Calculated properties

Al(Ga)–Fe(Ga) in β-Ga2O3 (charge +1, spin 2, on the Ga site with 6 O at a mean 2.00 Å and the Ga site with 6 O at a mean 2.00 Å, about C1 symmetry, nucleus: Fe with 6 O at 1.86 to 2.18 Å, part of the defect and with the most spin) was studied in PBEsol on HSE06 geometries (remark: the ground state is unsure), where its Voronoi spin population of the atom equals 3.201 electrons.

Within DD-PBE0 on HSE06 geometries, Zr(Al) in wurtzite AlN (charge 0, spin 1/2, about Cs symmetry, nucleus: Al with 4 N at 1.85 to 1.90 Å, 3.2 Å from the atom with the most spin, mean of 2 alike) is found to have a Voronoi spin population of the atom of 0.007 electrons.

Cd(Si) in 4H-SiC (space group P6_3mc, hexagonal) (4H polytype, charge +1, spin 3/2, on the hexagonal site of Si, about C3v symmetry, nucleus: Si with 4 C at 1.86 to 1.89 Å, 1.86 Å from the atom with the most spin, mean of 6 alike) was studied in hybrid DFT (HSE06), where its Voronoi spin population of the atom equals 0.007 electrons, its s-orbital spin population in the atom's PAW sphere equals -0.003 electrons, its spin-up minus spin-down p occupation in the atom's PAW sphere equals -0.004 electrons and its d-projected spin magnetization within the atom's PAW sphere equals 0.010 electrons.

C(O)–Zr(Hf) in monoclinic HfO2 (charge +3, spin 1/2, on the O site with 3 Hf at a mean 2.08 Å, about C1 symmetry, nucleus: Hf with 7 O at 2.07 to 2.20 Å, 2.91 Å from the atom with the most spin) was studied in r²SCAN on HSE06 geometries, where its Voronoi spin population of the atom equals 0.009 electrons.

Interstitial H next to interstitial O in cubic Y2O3 (space group Ia-3) (charge 0, spin 1/2, about C1 symmetry, nucleus: Y with 7 O at 2.25 to 2.47 Å, 2.47 Å from the atom with the most spin) was studied in r²SCAN on HSE06 geometries (remark: this charge is never the stable one), where its Voronoi spin population of the atom equals 0.004 electrons.

Au(C) in cubic C (space group Fd-3m, cubic) (charge +1, spin 1, about C3v symmetry, nucleus: C with 3 C at 1.49 to 1.51 Å and 1 Au at 1.90 Å, 1.9 Å from the atom with the most spin, mean of 3 alike) was studied in r²SCAN on HSE06 geometries, where its Voronoi spin population of the atom equals 0.347 electrons.

Within DD-PBE0 on HSE06 geometries, interstitial Ti in diamond-cubic Ge (space group Fd-3m) (at the measured lattice, charge +2, spin 1, about C3v symmetry, nucleus: Ge with 4 Ge at 2.45 to 2.57 Å and 1 Ti at 2.83 Å, 2.83 Å from the atom with the most spin, mean of 3 alike) is found to have a Voronoi spin population of the atom of 0.043 electrons.

Sc on Hf's site next to a vacancy of O in HfZrO4 (space group Pc) (polar orthorhombic phase, Hf and Zr in alternate (001) planes, charge 0, spin 1/2, on the O site with 2 Hf and 1 Zr at a mean 2.11 Å, about C1 symmetry, nucleus: Sc with 6 O at 2.11 to 2.29 Å, part of the defect, 3.91 Å from the atom with the most spin) was studied in hybrid DFT (HSE06), where its Voronoi spin population of the atom equals 0.197 electrons, its s-orbital spin population in the atom's PAW sphere equals 0.009 electrons, its spin-up minus spin-down p occupation in the atom's PAW sphere equals 0.013 electrons and its d-projected spin magnetization within the atom's PAW sphere equals 0.065 electrons.

Within DD-PBE0 on HSE06 geometries, F on O's site next to Si on Hf's site in HfSiO4 (space group I41/amd) (charge +2, spin 1/2, about C1 symmetry, nucleus: Hf with 8 O at 2.05 to 2.56 Å, 2.15 Å from the atom with the most spin) is found to have a Voronoi spin population of the atom of -0.011 electrons.

Au on Si's site next to interstitial Mn in diamond cubic Si (space group Fd-3m) (charge -1, spin 5/2, about C3v symmetry, nucleus: Si with 4 Si at 2.32 to 2.36 Å, 4.82 Å from the atom with the most spin, mean of 3 alike) was studied in DD-PBE0 on HSE06 geometries (remark: sensitive to the k-mesh), where its Voronoi spin population of the atom equals 0.043 electrons.

Within PBEsol on HSE06 geometries, Tc(Ti) in antiferrodistortive SrTiO3 (charge 0, spin 3/2, about C1 symmetry, nucleus: Tc with 6 O at 1.97 to 2.00 Å, part of the defect and with the most spin) (remark: some of the distortion may be the host's own) is found to have a Voronoi spin population of the atom of 1.830 electrons.

La(Zr)–H(i) in m-ZrO2 (charge -1, spin 1/2, about C1 symmetry, nucleus: Zr with 7 O at 2.09 to 2.27 Å, 3.32 Å from the atom with the most spin) was studied in PBEsol on HSE06 geometries (remark: this charge is never the stable one), where its Voronoi spin population of the atom equals 0.126 electrons.

Hf on Si's site next to Mg on Si's site in alpha-quartz SiO2 (space group P3221) (charge -1, spin 1/2, about C1 symmetry, nucleus: Hf with 5 O at 1.92 to 2.39 Å, part of the defect, 2.01 Å from the atom with the most spin) was studied in r²SCAN on HSE06 geometries (remark: HSE06, which gave the structure, may spread the hole too far), where its Voronoi spin population of the atom equals -0.004 electrons.

Fe(Si) in zinc-blende SiGe (space group F-43m, cubic) (an ordered alloy, charge -1, spin 5/2, about Td symmetry, nucleus: Si with 4 Ge at 2.39 to 2.40 Å, 7.85 Å from the atom with the most spin, mean of 12 alike) was studied in r²SCAN on HSE06 geometries (remark: the ground state is unsure), where its Voronoi spin population of the atom equals 0.010 electrons.

Within hybrid DFT (HSE06), La(Zr)–H(i) in tetragonal ZrSiO4 (space group I4_1/amd, tetragonal) (charge +2, spin 1, about C1 symmetry, nucleus: La with 8 O at 2.32 to 2.48 Å and 1 H at 2.67 Å, part of the defect, 4.73 Å from the atom with the most spin) (remark: the defect's images may have set the spin's place) is found to have a Voronoi spin population of the atom of 0.011 electrons, a s-orbital spin population in the atom's PAW sphere of 0.002 electrons, a spin-up minus spin-down p occupation in the atom's PAW sphere of 0.009 electrons and a f-electron spin density integrated over the atomic PAW sphere of 0.001 electrons.

Within hybrid DFT (HSE06), W(Sn) in tetragonal rutile SnO2 (charge +1, spin 1/2, about D2h symmetry, nucleus: Sn with 6 O at 2.05 to 2.10 Å, 3.22 Å from the atom with the most spin, mean of 2 alike) (remark: sensitive to the k-mesh) is found to have a Voronoi spin population of the atom of 0.023 electrons, a s-orbital spin population in the atom's PAW sphere of 0.026 electrons, a spin-up minus spin-down p occupation in the atom's PAW sphere of 0.009 electrons, a d-projected spin magnetization within the atom's PAW sphere of 0.002 electrons and a f-electron spin density integrated over the atomic PAW sphere of 0.001 electrons.

Within r²SCAN on HSE06 geometries, C(Si)–Hf(Si) in β-Si3N4 (charge -1, spin 1/2, about Cs symmetry, nucleus: Si with 4 N at 1.69 to 1.73 Å, 2.68 Å from the atom with the most spin) is found to have a Voronoi spin population of the atom of 0.026 electrons.

Within PBEsol on HSE06 geometries, Se(As)–V(Ga) in ZB GaAs (charge -1, spin 1/2, about Cs symmetry, nucleus: Ga with 4 As at 2.46 to 2.50 Å, 2.47 Å from the atom with the most spin, mean of 2 alike) (remark: probably depends on the cell's size) is found to have a Voronoi spin population of the atom of 0.028 electrons.

Within r²SCAN on HSE06 geometries, Ca(Ga)–Sn(Ga) in wurtzite GaN (space group P6_3mc, hexagonal) (charge +1, spin 1/2, about C1 symmetry, nucleus: Ga with 4 N at 1.93 to 1.95 Å, 4.65 Å from the atom with the most spin) is found to have a Voronoi spin population of the atom of 0.003 electrons.

V(P)–H(i) in 3C-GaP (charge +1, spin 1/2, about Cs symmetry, nucleus: Ga with 4 P at 2.36 to 2.38 Å, 3.87 Å from the atom with the most spin, mean of 2 alike) was studied in DD-PBE0 on HSE06 geometries (remark: this charge is never the stable one), where its Voronoi spin population of the atom equals 0.014 electrons.

Within DD-PBE0 on HSE06 geometries, Hf(La)–V(La) in hexagonal La2O3 (charge +1, spin 1/2, about C1 symmetry, nucleus: Hf with 6 O at 2.09 to 2.17 Å, part of the defect, 3.99 Å from the atom with the most spin) (remark: a lower, rearranged state exists) is found to have a Voronoi spin population of the atom of 0.000 electrons.

La(Al)–H(i) in alpha-Al2O3 (space group R-3c, rhombohedral) (charge 0, spin 1/2, about C1 symmetry, nucleus: La with 9 O at 2.14 to 2.89 Å and 1 H at 2.82 Å, part of the defect, 2.82 Å from the atom with the most spin) was studied in PBEsol on HSE06 geometries (remark: this charge is never the stable one), where its Voronoi spin population of the atom equals -0.002 electrons.